Computed values

* rock-salt InP [Fm-3m]: r2SCAN density 5.838 g/cm³, mean distance to the nearest neighbour 2.747 Å, lattice constant a 5.495 Å, mean distance from the In site to its 6 nearest neighbours 2.747 Å; vs experiment: InP (F-43m): density = 4.79 g/cm³ (300 K)
* Pd4Ag3Au [R-3m, No. 166]: r²SCAN+rVV10 density of states within about 0.4 eV of the Fermi level 0.524 states/eV per atom
* Rh5Ru [P4/mmm, No. 123]: PET-OMAD-S (machine-learned potential) volume 13.5 Å³/atom
* MoReS3Se [P3m1]: rVV10 volume 18.9 Å³/atom